Simulation summary

r²SCAN gives a Ga atom (with a share of the trapped electrons; neighbours O at 1.92, 1.94 and 1.94 Å; nearest metal Zn at 2.48 Å; 3.1 Å from the defect) at interstitial H (charge -1; as a hydroxyl; nearest metals Ga at 2.4 Å, Ga at 2.5 Å, Zn at 2.8 Å, Ga at 2.9 Å and Ga at 3.1 Å) in InGaZnO<sub>4</sub> with an amorphous structure (remark: such values missed their lab check; a learned potential made the glass; metals trap two of the electrons, and in HSE06 such forms are almost never as stable as charge +1) a C_Q(⁷¹Ga) of -26.5 MHz and an asymmetry parameter of the nuclear quadrupole interaction of 0.08.
r2SCAN+rVV10 with HSE06 band edges gives the P<sub>Al</sub> defect in In<sub>3</sub>AlAs<sub>4</sub> (indium aluminum arsenide) (No. 215) (an ordered alloy) (remark: such peaks were too low in GaN) a luminescence band maximum for radiative capture of a hole by the defect with charge +1 of 0.40 eV.
ωB97X-D3(BJ) predicts that gaseous RuO3(OSiH3)(OH) (remark: a species has a lower, rearranged form) has a dipole moment μ of 1.53 D.
HSE06 on r2SCAN geometries gives a Zn atom (bonded to 4 O; 3.33 Å from the defect) at an O vacancy holding two H (charge +2; as one H on metal and a hydroxyl; the missing O was bonded to 1 Ga and 3 Zn; nearest metals Ga at 1.9 Å, Zn at 1.9 Å, Zn at 2.1 Å, Zn at 2.8 Å and Zn at 3.3 Å) in amorphous Ga-Zn oxide (Ga:Zn = 1:2) (remark: such values missed their lab check; a learned potential made the glass; the sign means little, as η is near 1) a ⁶⁷Zn quadrupole coupling constant (C_Q) of 17.7 MHz.